Calculated properties

[DFT-r2SCAN] trigonal HfTiCAs (P-3m1, No. 164): unscreened plasma energy of free electrons = 4.07 eV, least unscreened plasma energy over polarisations = 2.61 eV, lowest plasmon = 20.49 eV, sunlight absorbed by an opaque piece = 51 %, daylight through a 10 nm film = 26 %, width of hyperbolic range = 0.09 eV
[DFT-r2SCAN] orthorhombic Ni2Si (Cmcm, No. 63): unscreened plasma energy of free electrons = 4.38 eV, least unscreened plasma energy over polarisations = 3.59 eV, lowest plasmon = 19.84 eV, plasmonic quality −ε1/ε2 at 633 nm = 0.37, sunlight absorbed by an opaque piece = 39 %, daylight through a 10 nm film = 29 % [experiment: Ni2Si (Pnma): plasma energy 2.4 eV (optical)]
[DFT-r2SCAN] orthorhombic Sc4PtSnO (Cmcm, No. 63): unscreened plasma energy of free electrons = 1.59 eV, least unscreened plasma energy over polarisations = 1.05 eV, lowest plasmon = 9.27 eV, sunlight absorbed by an opaque piece = 51 %, daylight through a 10 nm film = 28 %, width of hyperbolic range = 0.00 eV
[DFT-r2SCAN] cubic ScAgAuIn (F-43m, No. 216): unscreened plasma energy of free electrons = 4.91 eV, lowest plasmon = 11.50 eV, plasmonic quality −ε1/ε2 at 633 nm = 0.38, sunlight absorbed by an opaque piece = 43 %, daylight through a 10 nm film = 28 %, mean interband ε2 from 800 to 2500 nm = 23
[DFT-r2SCAN] tetragonal Ru5CuSi4 (P4/mmm, No. 123): unscreened plasma energy of free electrons = 5.32 eV, least unscreened plasma energy over polarisations = 3.14 eV, plasmonic quality −ε1/ε2 at 633 nm = 0.07, sunlight absorbed by an opaque piece = 44 %, daylight through a 10 nm film = 34 %, width of hyperbolic range = 0.04 eV
[DFT-r2SCAN] tetragonal SrCaLa2Pt (P4/mmm, No. 123): unscreened plasma energy of free electrons = 2.88 eV, least unscreened plasma energy over polarisations = 2.50 eV, lowest plasmon = 10.13 eV, plasmonic quality −ε1/ε2 at 633 nm = 0.50, sunlight absorbed by an opaque piece = 43 %, daylight through a 10 nm film = 41 %
[DFT-r2SCAN] Ti5C4N (Immm): unscreened plasma energy of free electrons = 4.48 eV, least unscreened plasma energy over polarisations = 3.95 eV, lowest plasmon = 12.10 eV, sunlight absorbed by an opaque piece = 52 %, daylight through a 10 nm film = 28 %, width of hyperbolic range = 0.00 eV
[DFT-r2SCAN] trigonal Y2HfRh3 (P-3m1, No. 164): unscreened plasma energy of free electrons = 4.83 eV, least unscreened plasma energy over polarisations = 4.71 eV, lowest plasmon = 11.66 eV, plasmonic quality −ε1/ε2 at 633 nm = 0.17, sunlight absorbed by an opaque piece = 43 %, daylight through a 10 nm film = 41 %
[DFT-r2SCAN] monoclinic Ag2AuZn2 (C2/m, No. 12): unscreened plasma energy of free electrons = 7.74 eV, least unscreened plasma energy over polarisations = 6.85 eV, plasmonic quality −ε1/ε2 at 633 nm = 2.2, sunlight absorbed by an opaque piece = 19 %, daylight through a 10 nm film = 38 %, width of hyperbolic range = 0.00 eV
[DFT-r2SCAN] orthorhombic Y2IrPtSi4 (Amm2, No. 38): unscreened plasma energy of free electrons = 4.98 eV, least unscreened plasma energy over polarisations = 2.97 eV, lowest plasmon = 17.93 eV, plasmonic quality −ε1/ε2 at 633 nm = 0.07, sunlight absorbed by an opaque piece = 42 %, daylight through a 10 nm film = 32 %
[DFT-r2SCAN] cubic Ba2Sr6PdAu (Fm-3m, No. 225): unscreened plasma energy of free electrons = 2.37 eV, lowest plasmon = 4.27 eV, width of clear window above plasmon = 0.00 eV, plasmonic quality −ε1/ε2 at 633 nm = 0.63, sunlight absorbed by an opaque piece = 41 %, daylight through a 10 nm film = 50 %
[DFT-r2SCAN] CaCu5-type YCu5: unscreened plasma energy of free electrons = 6.05 eV, least unscreened plasma energy over polarisations = 4.90 eV, lowest plasmon = 12.47 eV, plasmonic quality −ε1/ε2 at 633 nm = 0.87, sunlight absorbed by an opaque piece = 28 %, daylight through a 10 nm film = 38 %
[DFT-r2SCAN] orthorhombic Au6ZnAl2 (Fmmm, No. 69): unscreened plasma energy of free electrons = 8.19 eV, plasmonic quality −ε1/ε2 at 633 nm = 1.5, sunlight absorbed by an opaque piece = 21 %, daylight through a 10 nm film = 29 %, width of hyperbolic range = 0.00 eV, mean interband ε2 from 800 to 2500 nm = 29
[DFT-r2SCAN] tetragonal CaZn2Sn2 (P4/nmm, No. 129): unscreened plasma energy of free electrons = 4.73 eV, least unscreened plasma energy over polarisations = 1.55 eV, lowest plasmon = 12.43 eV, sunlight absorbed by an opaque piece = 41 %, daylight through a 10 nm film = 15 %, width of hyperbolic range = 0.64 eV
[DFT-r2SCAN] hexagonal Zr6FeGe2 (P-62m, No. 189): unscreened plasma energy of free electrons = 2.73 eV, least unscreened plasma energy over polarisations = 2.18 eV, lowest plasmon = 17.13 eV, plasmonic quality −ε1/ε2 at 633 nm = 0.01, sunlight absorbed by an opaque piece = 43 %, daylight through a 10 nm film = 24 %
[DFT-r2SCAN] YbRu2P2 (I4/mmm): unscreened plasma energy of free electrons = 3.81 eV, least unscreened plasma energy over polarisations = 3.46 eV, lowest plasmon = 18.23 eV, sunlight absorbed by an opaque piece = 49 %, daylight through a 10 nm film = 32 %, width of hyperbolic range = 0.00 eV